DFT results

When CH2CH adsorbed on Si-terminated ZrSi2(021) (axes c < a < b) is calculated with RPBE//rev-vdW-DF2 (remark: the same calculation in rev-vdW-DF2 missed its lab check), the formation energy referenced to gas-phase CH4 and H2 is 2.06 eV. We ran DFT-r2SCAN on the F_O defect in a-In-Ga-O (In/Ga = 3/1) (at an O site originally bonded to Ga at 1.81 Å, Ga at 1.99 Å, In at 2.10 Å, Fermi level at the conduction band minimum, against ½F2 and ½O2) (remark: a learned potential made the glass; not checked against measurements; one site in one model) and found that its energy required to form the defect in charge state +1 is -1.26 eV. We ran HISS on amorphous gallium zinc oxide (Ga:Zn = 1:5 in atomic ratio) with interstitial fluorine (at a site where it rests at charge -1 as a fluoride ion, with F bonded to Ga at 1.89 Å, Zn at 2.01 Å, Fermi level at the conduction band minimum, against ½F2) (remark: a learned potential made the glass; not checked against measurements; one site in one model) and found that its energy required to form the defect in charge state -1 is -4.21 eV. When AlH(hfac) on Ru(0001) (hfac: hexafluoroacetylacetonate) is calculated with optB88-vdW//rev-vdW-DF2 (remark: the same calculation in rev-vdW-DF2 missed its lab check), the formation energy relative to Al(s), H2O(g), CH4(g), HF(g) and H2(g) is 5.02 eV. When Ir(cyclo-CCHCHCHCH)(CO)2(ads) on Ir(211) is calculated with optB88-vdW//rev-vdW-DF2 (remark: the same calculation in rev-vdW-DF2 missed its lab check), the E_form using solid Ir and CH4, H2O and H2 gases as references is 5.46 eV. We ran rev-vdW-DF2 on SiF3 adsorbed on the W(110) surface (remark: this method missed its lab check) and found that its ΔEf (vs. HF(g), SiH4(g), H2(g)) is -5.04 eV. When Ta(CH3O)2 adsorbed on the N termination of epsilon-TaN(10-11) is calculated with RPBE//rev-vdW-DF2 (remark: the same calculation in rev-vdW-DF2 missed its lab check), the E_form using solid Ta and CH4, H2O and H2 gases as references is 0.12 eV. When Mo(CH2CHCCH2) adsorbed on the Mo(110) surface is calculated with RPBE//rev-vdW-DF2 (remark: the same calculation in rev-vdW-DF2 missed its lab check; a bond is so stretched that an adsorbate may be little more than its pieces; some starts fell apart, so it may be short-lived), the formation energy referenced to solid Mo and gas-phase CH4 and H2 is 5.05 eV.